Q: What does HISS give for a (110)-oriented film of Ti4MnIr (approximately 8 Å thick, with Pt on the outermost Ir sites)?
A: The electronic density of states near the Fermi level (within about 0.2 eV) is 0.473 states/eV per atom.

Q: What does DFT-LDA give for SiTe (silicon monotelluride) in C2, monoclinic?
A: The calculated energy gap is 0.16 eV.
As measured, SiTe (amorphous) has an optical gap of 1.24 eV (mobility edge to mobility edge transition, pump-probe reflectivity).

Q: What does r2SCAN meta-GGA give for germanium-site bismuth (BiGe) in Ca4Ag3Ge in R-3m, rhombohedral (1-in-4 replacement)?
A: The energy of substitution is -0.47 eV.

Task: estimate the HSE06 hybrid DFT result for a neutral selenium vacancy defect (VSe) in Sc4Sb3Se in Pmm2, orthorhombic (vs. pure elements, 32 atoms/cell) (remark: doubtful: it includes the strain energy of another functional's geometry).
Answer: defect formation enthalpy ΔHf 4.87 eV

Task: estimate the HSEsol result for the (100) facet of GdZnAsO in P4/nmm, tetragonal (thickness t = 7.9 Å).
Answer: electron affinity χ 2.52 eV

Task: estimate the DFT-LDA result for the (100) surface of AlB2PAs2 in Imm2 (5.3 Å film) (remark: doubtful: it includes the strain energy of another functional's geometry).
Answer: E_surf 1.33 J m⁻²

Task: estimate the r2SCAN meta-GGA result for tantalum-site platinum (PtTa) in gamma′-TaCo3 (1-in-8 replacement).
Answer: electronic density of states near the Fermi level (within about 0.4 eV) 0.707 states/eV per atom, spin polarisation of the electronic states near the Fermi level -77.80 %, M_tot per cell 18.94 Bohr magnetons and largest local magnetic moment (spin contribution) 1.192 Bohr magnetons

Task: estimate the HISS result for the (101) facet of YHf4Ru5 in P4/mmm, tetragonal (thickness t = 12.7 Å) (remark: doubtful).
Answer: WF 3.40 eV

Q: What does HSE06 hybrid DFT give for the (010) facet of Rh3Zn2Al in Cmmm, orthorhombic (thickness t = 12.6 Å)?
A: The calculated energy gap is 0.00 eV.

Q: What does HSE12s give for Hf3Pd2Al3 in P-62m?
A: The electronic density of states near the Fermi level (within about 0.4 eV) is 0.449 states/eV per atom.

Q: What does DFT (PBEsol) give for Ca5PdAu4 in P4/mmm?
A: The bulk modulus B0 is 59 GPa.

Q: What does HISS give for the (001) facet of CoCr2Se4 in C2/m, monoclinic (thickness t = 16.3 Å) (remark: doubtful: this k-mesh is coarse for a metal)?
A: The WF is 5.25 eV.